Simulation summary

harmonic transition-state theory on rev-vdW-DF2 predicts that the loss of one H atom from adsorbed CH3C(CH)CH to the Al/Sc-terminated Al3Sc(111) surface, leaving CH3C(C)CH* and H* (remark: this method missed its lab check on barriers) has a log10 of the forward rate constant in s⁻¹ at 200 °C of -0.4, a log10 of the forward rate constant in s⁻¹ at 300 °C of 2.0, a log10 of the forward rate constant in s⁻¹ at 400 °C of 3.7 and a log10 of the reverse reaction rate per site in s⁻¹ at unit coverages and 300 °C of 5.1. harmonic transition-state theory on RPBE//rev-vdW-DF2 predicts that the reaction HI* → H* + I* on Al-terminated θ-CuAl2(001) precovered with 10.9 F per nm² (supercell area of 1.46 nm²) (remark: the surface itself rearranges; the layer rearranges into a lower form than its reference; the layer has a lower arrangement that the search missed; counts from the reactant's rearranged layer; the top may be too high, as its layer is in a higher form than the reactant's; the search may have missed a lower arrangement of the layer; may include a further rebuilding of the surface; only an estimate, as no saddle converged; the reactant is unbound in this method, so this means little) has a log10 of the forward rate constant in s⁻¹ at 200 °C of 11.3, a log10 of the forward rate constant in s⁻¹ at 300 °C of 11.4 and a log10 of the forward rate constant in s⁻¹ at 400 °C of 11.5. harmonic transition-state theory on rev-vdW-DF2 gives the reaction Ru(acac)3* + O* → Ru(acac)2* + CH3C(O)2CHC(CH3)O* on Ru(0001) (acac: acetylacetonate) (remark: this method missed its lab check on barriers; an adsorbed state has a lower form, perhaps behind a barrier; the saddle is only one stage's, and another may be higher; a lower minimum lies just before the saddle; DFT didn't follow the whole path) a common logarithm of the rate constant of the forward reaction in s⁻¹ per site, at 200 °C and unit coverages of 2.1, a common logarithm of the rate constant of the forward reaction in s⁻¹ per site, at 300 °C and unit coverages of 3.9 and a common logarithm of the rate constant of the forward reaction in s⁻¹ per site, at 400 °C and unit coverages of 5.2. harmonic transition-state theory on rev-vdW-DF2 gives N loss from TiHNF* to give TiHF* and N* on N/Ti-terminated TiN(100) (remark: this method missed its lab check on barriers) a log10 of the forward rate constant in s⁻¹ at 200 °C of -18.2, a log10 of the forward rate constant in s⁻¹ at 300 °C of -12.7, a log10 of the forward rate constant in s⁻¹ at 400 °C of -8.9 and a log10 of the reverse reaction rate per site in s⁻¹ at unit coverages and 300 °C of 11.4.